First-principles data

| crystal | symmetry | method | result |
|---|---|---|---|
| LaCeAg2Sb4 | P4mm, no. 99 | r2SCAN+rVV10 | electrons per atom (filled shells, La 5d) 2.2; band centre from the Fermi level (filled shells, La 5d) -2.49 eV; electrons per atom (filled shells, La 4f) 0.2; band centre from the Fermi level (filled shells, La 4f) -1.36 eV; electrons per atom (filled shells, Ce 5d) 2.3; band centre from the Fermi level (filled shells, Ce 5d) -2.57 eV |
| ordered FeGa0.5Al0.5 | P4/mmm, no. 123 | DFT (r2SCAN) | electrons per atom (filled shells, Al 3p) 2.4; band centre from the Fermi level (filled shells, Al 3p) -4.46 eV |